According to r2SCAN, tetragonal LaCu$_3$O$_6$ (P4$_2$/nmc) has a heat of formation of -1.34 eV per atom.